According to HSE, FeMnO3 [Ibca] has a theoretical minimum direct band gap of 2.61 eV. According to HSE, Rb5Br4F [I4] has a theoretical minimum direct band gap of 5.48 eV, a bandgap calculated with spin–orbit coupling (SOC) of 5.32 eV and a theoretical minimum vertical band gap in the presence of SOC of 5.32 eV.